Computed values

At the r2SCAN+rVV10 level, a (111)-cut slab of r-phase (R3) HfO2 with 8 cationic layers and vacuum on both sides (indexed on a 5.1 × 5.1 × 5.1 Å cell, bare, faces named by its polarization as cut) (remark: not checked against measurements; the film left that phase as it relaxed, and what it became depends on the search) shows an excess stress per surface in the direction of the 7.13 Å cell edge (positive values tensile) of 0.88 N/m, a half the slab's total excess 2D stress perpendicular to the 7.13 Å lattice vector (tensile positive) of -4.57 N/m and an absolute off-diagonal in-plane component of the excess stress tensor per face, with one axis along the 7.13 Å cell edge of 0.24 N/m.